According to r2SCAN molecular dynamics, a PKA on the In sublattice of indium phosphide (InP) (space group F-43m) (144-atom simulation box at 0 K, one trajectory at recoil energy 17.2 eV, 4 bonded P neighbours, knock-on along [-1 -0.72 0.65] at 11° to the direction towards one of them, P atom 2.5 Å forward along the recoil axis and 0.5 Å off it) has a PKA kinetic energy at t = 7.21 fs of 16.25 eV, a PKA kinetic energy at t = 11.57 fs of 14.30 eV, a PKA kinetic energy at t = 16.29 fs of 10.99 eV, a PKA kinetic energy at t = 23.48 fs of 6.57 eV, a PKA kinetic energy at t = 33.38 fs of 4.35 eV and a PKA kinetic energy at t = 50.12 fs of 3.29 eV. At the r2SCAN molecular dynamics level, a PKA on the Al sublattice of aluminum arsenide (AlAs) (space group F-43m) (144-atom simulation box at 0 K, one trajectory at recoil energy 22.6 eV, 4 bonded As neighbours, knock-on along [-1 -0.72 0.65] at 11° to the direction towards one of them, As atom 2.4 Å forward along the recoil axis and 0.5 Å off it) shows a PKA kinetic energy at t = 37.59 fs of 1.64 eV, a PKA kinetic energy at t = 54.05 fs of 2.63 eV, a PKA kinetic energy at t = 81.35 fs of 2.11 eV, a PKA kinetic energy at t = 123.89 fs of 0.81 eV, a PKA kinetic energy at t = 182.15 fs of 0.06 eV and a PKA kinetic energy at t = 272.01 fs of 1.00 eV.